Calculated properties

Within harmonic transition-state theory on optB88-vdW//rev-vdW-DF2, the elementary step NH3* → NH2* + H* at the Co/Si-terminated (100) surface of CoSi (remark: the same calculation in rev-vdW-DF2 missed its lab check on barriers) is found to have a log10 of the forward rate constant in s⁻¹ (200 °C) of 0.9, a log10 of the forward rate constant in s⁻¹ (300 °C) of 2.9, a log10 of the forward rate constant in s⁻¹ (400 °C) of 4.3, a log10 of the backward rate constant in s⁻¹ (300 °C, per site at unit coverages) of 3.0 and a log10 of the reaction probability per collision from the gas (300 °C) of -3.1.

MoO2 surface species on an MoSi2(112) slab (tetragonal, Si-terminated) was studied in optB88-vdW//rev-vdW-DF2 (remark: the same calculation in rev-vdW-DF2 missed its lab check), where its adsorption energy (negative if bound) equals -5.97 eV and its formation energy (against Mo(s), H2O(g) and H2(g)) equals -2.00 eV.